First-principles data

Formula; Symmetry; Method; Result
KBeF3; Pnma; HSE06; calculated least direct gap 9.34 eV
cubic Rb2GeF6; -; PBE0; "calculated least direct gap 9.42 eV; density 3.64 g/cm³; energy above competing phases -63 meV/atom"